Crystal; Symmetry; System; Theory; Result
Ce2S3; -; (001) film, about 8 Å thick; DFT (PBEsol); "density of states within about 0.2 eV of the Fermi level 2.909 states/eV per atom; spin polarisation near the Fermi level 93.74 %; largest spin moment on one atom 0.866 μB"
MgHf2C; R3m, No. 160; (11-20) surface, slab thickness = 4.9 Å; DFT (PBEsol); density of states within about 0.2 eV of the Fermi level 0.997 states/eV per atom
corundum-type Ti2O3; R-3c; -; DFT (PBEsol); density of states within about 0.2 eV of the Fermi level 0.555 states/eV per atom
Sc3Co2Zn; P4/mmm, No. 123; (1 1 0) surface, slab thickness = 8.7 Å; mBEEF; density of states within about 0.2 eV of the Fermi level 0.915 states/eV per atom
BaPtSi3; I4mm, No. 107; -; DFT (LDA); density of states within about 0.2 eV of the Fermi level 0.345 states/eV per atom
Y3Sc2; R-3m, No. 166; -; WC; density of states within about 0.2 eV of the Fermi level 1.640 states/eV per atom
NiSe; -; (110)-cut slab, t ≈ 9 Å, outermost Se atoms replaced with Te; hybrid DFT (HSE06); density of states within about 0.2 eV of the Fermi level 0.599 states/eV per atom
Sc4Zn3Si; R-3m, No. 166; (10-10) surface, slab thickness = 5.4 Å; hybrid DFT (HSE06); density of states within about 0.2 eV of the Fermi level 0.644 states/eV per atom